DFT results

Q: What does HSE give for Ba2Sr2As2O (No. 139)?
A: The calculated band gap is 1.21 eV.

Task: estimate the r2SCAN+rVV10 result for AlGaTe3 (No. 36).
Answer: harmonic average of the effective mass of holes over crystal directions 0.536 mₑ